Simulation summary

| compound | space group | system | theory | remark | result | expt. |
|---|---|---|---|---|---|---|
| GaN/amorphous Sc<sub>2</sub>O<sub>3</sub> interface | - | - | r2SCAN with hybrid band edges | a learned potential made the glass | hole barrier 1.07 eV | the interface of GaN with Sc2O3: valence band offset 0.4 eV (GaN's edge is the higher, plasma-enhanced MBE film, XPS) |
| KPaN<sub>2</sub> | R-3m | - | DFT-r2SCAN | - | density 6.92 g/cm³; energy above competing phases -100 meV/atom; cohesive energy 5.59 eV/atom | - |
| P6<sub>3</sub>/mmc Ru(10-10) contact to Fm-3m LiH(100) | - | - | r2SCAN+rVV10 with HSE06 band edges | this method failed a lab check: a barrier's change between two metals on one substrate | electron barrier 1.10 eV; hole barrier 2.86 eV | - |
| Ta<sub>4</sub>CN<sub>3</sub> | P-6m2 | - | DFT-r2SCAN | - | shear modulus 236 GPa; Young's modulus 577 GPa | - |
| Fd-3m HfW2(110) on F-43m AlSb(110) | - | - | r2SCAN+rVV10 | this method failed a lab check: work of separation | work of separation 2.98 J/m² | - |
| Fm-3m KH(100)/Ia-3 Sc<sub>2</sub>O<sub>3</sub>(110) stack | - | - | r2SCAN+rVV10 | - | work of separation 0.792 J/m²; shortest distance across 2.06 Å; interface dipole -1.30 eV | - |
| D023 ZrAl<sub>3</sub> | - | - | r2SCAN+rVV10 | - | work of adhesion to Al(001) by r2SCAN+rVV10 3.18 J/m²; wetting ratio with Al(001) by r2SCAN+rVV10 1.30 | - |
| Fm-3m LiI(100) on I4/mmm Sr4As2O(001) | - | - | r2SCAN+rVV10 with HSE06 band edges | - | valence offset (film less substrate) -1.32 eV; conduction offset (film less substrate) 1.89 eV | - |
| PbY<sub>2</sub>TiTa<sub>2</sub>O<sub>12</sub> | P2<sub>1</sub> | - | DFT-r2SCAN | - | calculated least direct gap 2.80 eV | - |
| Fm-3m MgS(100)/Pbca HfO<sub>2</sub>(010) stack | - | - | r2SCAN+rVV10 | - | work of separation 2.00 J/m²; shortest distance across 1.96 Å; interface dipole -1.19 eV | - |
| P6<sub>3</sub>mc GaN(11-20)/Pnma MoO<sub>3</sub>(100) stack | - | - | r2SCAN+rVV10 | - | work of separation 0.814 J/m²; shortest distance across 2.00 Å; interface dipole -0.604 eV | - |
| P6<sub>3</sub>mc ZnS(10-10) [4H polytype]/Fm-3m LiF(100) heterointerface | - | - | r2SCAN+rVV10 with HSE06 band edges | - | valence offset (film less substrate) 3.79 eV; conduction offset (film less substrate) -4.62 eV | - |
| Gd<sub>5</sub>Si<sub>3</sub> in contact with Si(111) | - | - | DFT-r2SCAN | - | interface energy 0.133 J/m² | - |
| CrB<sub>2</sub> | R-3m | - | DFT-r2SCAN | the magnetic order is undecided | net magnetic moment 0.0 μB/atom | - |
| Ca<sub>4</sub>Au<sub>2</sub>O<sub>9</sub> | P-3c1 | - | DFT-r2SCAN | - | calculated least direct gap 1.65 eV | - |
| Al5TiO9 | P-1 | no spin | DFT-r2SCAN | - | calculated least direct gap 0.53 eV | - |